Computed values

1. single oxygen vacancy with an added NH unit near the amorphous HfO2/amorphous InGa3Zn2O8 heterointerface, at a depth of 0.7 Å in amorphous InGa3Zn2O8 from interface 1: r2SCAN (remark: one site in one model; one charge is only metastable; the glass itself may hold the carrier; the passivant doesn't stay bonded at the defect; includes a wider rearrangement of the stack; the same calculation in HSE06 missed its lab check) Fermi level above the amorphous InGa3Zn2O8 VBM at which charge states +5 and +4 have equal formation energy 2.04 eV
2. Cu_Ga near the a-Al2O3/a-InGa3Zn2O8 interface, 0.4 Å deep in the a-InGa3Zn2O8 layer measured from interface 1, bonded to 4 O: HSE06 (remark: one site in one model; the glass itself may hold the carrier; not converged with the cell's size) Fermi level above the amorphous InGa3Zn2O8 VBM at which charge states -1 and -2 have equal formation energy 2.75 eV, E_C − E_t (-1/-2, a-InGa3Zn2O8) 0.11 eV, Fermi level above the amorphous Al2O3 VBM at which charge states -1 and -2 have equal formation energy 2.49 eV, E_C − E_t (-1/-2, a-Al2O3) 2.95 eV